Computed values

GGA-PBEsol gives ordered CuIn0.75Ga0.25O2 in C2/m, no. 12 a computed direct gap Eg,dir of 0.556 eV.

PBE+U predicts that CuO in P42/mmc has an electronic DOS in a window of about ±0.2 eV centered on the Fermi energy of 0.524 states/eV per atom and an avg. Fermi velocity vF of 3.220 10⁵ m/s.